Calculated properties

r2SCAN run on Na5NbO5 (space group C2/c) finished: heat of formation = -2.15 eV/atom
an optimally tuned hybrid (PBE-based) run on LaSbSiO₆ (space group P312, No. 149) finished: tuned fraction of short-range exact exchange = 29.1 %, spread of the Wannier function used for tuning = 0.98 Å²
r²SCAN+rVV10 run on InAlO₃ (space group P6₃/mmc, No. 194) finished: heat of formation = -2.61 eV/atom
r2SCAN run on Zr₂Ag (space group I4/mmm, No. 139) finished: minimum over directions of the r2SCAN phonon-limited resistivity ρ at 300 K = 22.68 uOhm cm